First-principles data

Crystal; System; Functional; Remark; Result
a-Si3N4 surface bearing 4.3 NH2 groups and 4.3 NH groups per nm²; "reaction [C2H3O2]* + Ru(cymene)(chd) → [C2H3O2]Ru(cymene)* + chd (Ru(cymene)(chd) = (1,3-cyclohexadiene)(p-cymene)ruthenium) at a full inhibitor layer of acetic acid (bound by AcOH + NH2* → C2H3O2* + NH3; 4.3 per nm²), less one molecule per cell,, 1.16 nm² cell, gas at 10 Pa"; transition-state theory on ωB97M-V//r2SCAN+rVV10; "not checked against measurements; from a constrained structure, not a true saddle; its edge-sharing tetrahedra may be unusually reactive; one patch of a glass that a learned potential made; the slab has a lower form; the true top may be higher; with estimated vibrations"; "log10 of the net rate per site in s⁻¹, ignoring competing reactions (150 °C) -27.8; log10 of the net rate per site in s⁻¹, ignoring competing reactions (250 °C) -22.7; log10 of the net rate per site in s⁻¹, ignoring competing reactions (350 °C) -19.1"
non-crystalline Al2O3 with 7.2 surface OH groups per square nanometer; "reaction [CH3O3S]* + MoO2Cl2 → Cl* + [CH3O3S]MoO2Cl at a full inhibitor layer of methanesulfonic acid (bound by MeSO3H + OH* → CH3SO3* + H2O; 3.6 per nm²), less one molecule per cell,, 1.11 nm² cell, gas at 10 Pa"; transition-state theory on HSE06-D3(BJ)//r2SCAN+rVV10; "not checked against measurements; one patch of a glass that a learned potential made; the slab has a lower form; with estimated vibrations"; "log10 of the net rate per site in s⁻¹, ignoring competing reactions (250 °C) -5.2; log10 of the net rate per site in s⁻¹, ignoring competing reactions (400 °C) -4.0; log10 of the net rate per site in s⁻¹, ignoring competing reactions (550 °C) -3.4"
non-crystalline HfO2 with 6.7 surface OH groups per square nanometer; "reaction Si(nBu)(OH)3 → C4H11O3Si* + H* (by O-H scission; Si(nBu)(OH)3 = butyltrihydroxysilane), 1.19 nm² cell, gas at 10 Pa"; transition-state theory on r2SCAN+rVV10; "this method missed its lab check on sticking probabilities; one patch of a glass that a learned potential made; other bonds change too; the product can fall back, so it assumes a further step that takes 1 s; the product is barely a minimum"; "log10 of the net rate per site in s⁻¹, ignoring competing reactions (150 °C) -2.6; log10 of the net rate per site in s⁻¹, ignoring competing reactions (250 °C) -2.1; log10 of the net rate per site in s⁻¹, ignoring competing reactions (350 °C) -2.9; log10 of the net rate per site in s⁻¹, ignoring competing reactions (450 °C) -4.7"
clean TiN (100) facet; "reaction Ru(C6H6)(chd) → Ru(chd)* + C6H6* (Ru(C6H6)(chd) = (benzene)(1,3-cyclohexadiene)ruthenium) at a full inhibitor layer of acetylacetone (enol) (bound by Hacac → C5H7O2* + ½ H2; 3.4 per nm²), 1.78 nm² cell, gas at 10 Pa"; transition-state theory on optB88-vdW//r2SCAN+rVV10; "not checked against measurements; a structure isn't fully relaxed; a surface atom is drawn up, over an unknown barrier; from a constrained structure, not a true saddle; its electronic state is in doubt; the final products' energy is unknown; with estimated vibrations"; "log10 of the net rate per site in s⁻¹, ignoring competing reactions (150 °C) -64.4; log10 of the net rate per site in s⁻¹, ignoring competing reactions (250 °C) -52.3; log10 of the net rate per site in s⁻¹, ignoring competing reactions (350 °C) -44.1"
methylated amorphous SiO2 (a model of SiOCH), with 2.8 Si-CH3 and 1.4 OH per nm²; reaction O-H* + TiI4 → O-TiI3* + HI, 1.45 nm² cell, gas at 10 Pa; transition-state theory on rev-vdW-DF2//r2SCAN+rVV10; "this method missed its lab check on sticking probabilities; one patch of a glass that a learned potential made; the slab may have a lower form"; "log10 of the net rate per site in s⁻¹, ignoring competing reactions (150 °C) 0.1; log10 of the net rate per site in s⁻¹, ignoring competing reactions (250 °C) -0.2; log10 of the net rate per site in s⁻¹, ignoring competing reactions (350 °C) -0.4; log10 of the net rate per site in s⁻¹, ignoring competing reactions (450 °C) -0.4"
Ru(0001) (clean surface); "reaction Hf(MeCp)2Me(OMe) → C14H19HfO* + H* (by C-H scission; Hf(MeCp)2Me(OMe) = methoxo(methyl)bis(methylcyclopentadienyl)hafnium) at a full inhibitor layer of bis(dimethylamino)dimethylsilane (bound by SiMe2(NMe2)2 → SiC6H17N2* + ½ H2; 1.9 per nm²), less one molecule per cell,, 1.57 nm² cell, gas at 10 Pa"; transition-state theory on rev-vdW-DF2//r2SCAN+rVV10; "not checked against measurements; assumes that the H is carried off; with estimated vibrations"; "log10 of the net rate per site in s⁻¹, ignoring competing reactions (150 °C) 4.0; log10 of the net rate per site in s⁻¹, ignoring competing reactions (250 °C) 2.9; log10 of the net rate per site in s⁻¹, ignoring competing reactions (350 °C) 1.8"
W(110) (clean surface); "reaction HfCl4 → HfCl3* + Cl* at a full inhibitor layer of butanethiol (bound by BuSH → C4H9* + S* + ½ H2; 2.7 per nm²), 1.48 nm² cell, gas at 10 Pa"; transition-state theory on optB88-vdW//r2SCAN+rVV10; "not checked against measurements; from a constrained structure, not a true saddle; the inhibitors move aside, over an unknown barrier; the product can fall back, so it assumes a further step that takes 1 s; the top may be a constrained point on the way into the layer; with estimated vibrations"; "log10 of the net rate per site in s⁻¹, ignoring competing reactions (150 °C) -4.5; log10 of the net rate per site in s⁻¹, ignoring competing reactions (250 °C) -6.3; log10 of the net rate per site in s⁻¹, ignoring competing reactions (350 °C) -7.5"
bare Mo(110); "reaction MoCl5 → MoCl4* + Cl* at a full inhibitor layer of pyridine (bound by pyridine → C5H4N* + ½ H2; 4.6 per nm²), less one molecule per cell,, 1.54 nm² cell, gas at 10 Pa"; transition-state theory on optB88-vdW//r2SCAN+rVV10; "not checked against measurements; an upper limit; the adsorbed precursor is ionized, so this holds only at about one per cell; with estimated vibrations"; "log10 of the net rate per site in s⁻¹, ignoring competing reactions (250 °C) 4.1; log10 of the net rate per site in s⁻¹, ignoring competing reactions (400 °C) 4.0; log10 of the net rate per site in s⁻¹, ignoring competing reactions (550 °C) 1.4"